With HSE06, we obtain for HfRuPdGa (space group I-4m2) an elastic constant C13 of 160.7 GPa, an elastic constant C33 of 265.3 GPa, an elastic constant C44 of 93.60 GPa, a Hill-averaged Poisson ratio of 0.323, a polycrystalline longitudinal sound velocity of 4.945 km s⁻¹ and a shear sound speed (polycrystalline) of 2.531 km s⁻¹.